Task: estimate the r²SCAN result for sulfur volume diffusion in crystalline fcc rhodium (remark: this method missed its lab check).
Answer: energy of the substitutional S above the most stable state of S there 0.00 eV, energy of the pair of substitutional S and a vacancy on Rh sites above the most stable state of S there 1.12 eV and energy of the S interstitial or interstitialcy above the most stable state of S there 0.86 eV